Computed values

When C_P in trigonal Cd₂CsP₂Rb (P3̄m1, trigonal) (1 of 8 replaced) is calculated with PBEsol (remark: doubtful), the net spin moment of the cell is 0.291 μB and the largest spin moment on one atom is 0.073 μB.
When V_Cd[0] in monoclinic ordered Cd₀.₂₅Zn₀.₇₅O (P2₁, monoclinic) (supercell size: 32 atoms) is calculated with r2SCAN+rVV10 (remark: doubtful: the moment doesn't fit the electron count, so bands are partly filled on this k-mesh), the net spin moment of the cell is 1.899 μB and the largest spin moment on one atom is 0.370 μB.
When Pt substituting for Mn in MnCo2Ge (Fm-3m) (1 in 8) is calculated with PBEsol, the net spin moment of the cell is 38.82 μB and the largest spin moment on one atom is 3.049 μB.
When Ga_As[0] (site 2 of 3) in monoclinic ordered GaP₀.₃₇₅As₀.₆₂₅ (P2, monoclinic) (supercell size: 32 atoms) is calculated with r²SCAN (remark: doubtful: the moment doesn't fit the electron count, so bands are partly filled on this k-mesh), the net spin moment of the cell is 1.037 μB and the largest spin moment on one atom is 0.137 μB.
We ran HISS on a neutral S vacancy in UPS (P4/nmm) (24-atom cell) and found that its net spin moment of the cell is 17.85 μB and its largest spin moment on one atom is 2.394 μB.
We ran r²SCAN on Si_Se in B4 MgSe (1 of 36 replaced) and found that its net spin moment of the cell is 2 μB.
We ran AM05 on Sb_Se (site 1 of 2) in monoclinic BaLi₂SSe₃Si (Cm, monoclinic) (1 of 12 replaced) and found that its net spin moment of the cell is 0.998 μB and its largest spin moment on one atom is 0.257 μB.
We ran LDA on Pd substituting for Al in RuAl2 (I4/mmm) (25% Pd) (remark: doubtful) and found that its net spin moment of the cell is 0.152 μB and its largest spin moment on one atom is 0.062 μB.
When neutral antisite vanadium on the Bi sublattice (site 2 of 2) in triclinic Bi₄O₁₁V₂ (P1̄, triclinic) (supercell size: 34 atoms) is calculated with PBEsol, the net spin moment of the cell is 2 μB.
When Ta_Cm in cubic CmO₂ (Fm3̄m, cubic) (1 of 8 replaced) is calculated with PBEsol, the net spin moment of the cell is 43 μB and the largest spin moment on one atom is 5.937 μB.
We ran PBEsol on Pb_Se[0] (next to 3 Ba, 2 Pb and 1 Sr) in monoclinic Ba₂PbSe₄Sr (P2/m, monoclinic) (supercell size: 32 atoms) and found that its net spin moment of the cell is 2 μB and its largest spin moment on one atom is 0.641 μB.
When a neutral Al-on-Sb antisite in Al6As5Sb (Pmm2) (72-atom cell) is calculated with LDA (remark: doubtful: the moment doesn't fit the electron count, so bands are partly filled on this k-mesh), the net spin moment of the cell is 0.904 μB and the largest spin moment on one atom is 0.066 μB.
When Zn_Al in beta-AgAlO₂ (1 of 8 replaced) is calculated with PBEsol, the net spin moment of the cell is 0.971 μB and the largest spin moment on one atom is 0.106 μB.
When V_Br[0] in hexagonal Br₃La (supercell size: 24 atoms) is calculated with PBEsol, the net spin moment of the cell is 1 μB and the largest spin moment on one atom is 0.138 μB.
When V substituting for Mo (site 1 of 3) in WMo3SSe7 (P3m1) (1 in 12) is calculated with rVV10 (remark: doubtful: the moment doesn't fit the electron count, so bands are partly filled on this k-mesh), the net spin moment of the cell is 0.750 μB and the largest spin moment on one atom is 0.299 μB.
When a neutral Fe vacancy in ZrFe (Pm-3m) (32-atom cell) is calculated with r²SCAN (remark: doubtful), the net spin moment of the cell is 9.43 μB.